Calculated properties

AlCr2S4 [Fd-3m]; DFT (r2SCAN); magnetisation 0.63 T; spin polarisation at Fermi level 85 %
Co3Si [P63/mmc]; DFT (r2SCAN); magnetisation 1.09 T; spin polarisation at Fermi level -28 %